Task: estimate the r²SCAN+rVV10 on r²SCAN geometries result for cleavage along a (10-10) plane doped with Te at N sites in aluminium nitride (space group P63mc, No. 186) (wurtzite, 1.62 Te atoms/nm² (1 per 4 primitive surface cells), charge-neutral supercell, cleaved across an interlayer spacing of 1.79 Å, both faces terminated by Al and N) (remark: not checked against measurements; may depend on the slab's thickness).
Answer: E_seg per Te atom (bulk → relaxed cleavage surface, negative values weaken cohesion) -7.97 eV, relative change in relaxed W_sep vs. the pure crystal -39.4 % and relaxed work of separation W_sep (both surfaces combined) 3.17 J m⁻²